Computed values

Q: What does DFT-HSE06 give for the (110) facet of V2NiCu [P4/mmm, tetragonal] (8.8 Å thick layer)?
A: The work function is 4.15 eV.

Q: What does DFT-HSE06 give for the (11-20) facet of ScTlGeCl6 [P312, trigonal] (6.7 Å thick layer)?
A: The ionization energy is 7.67 eV.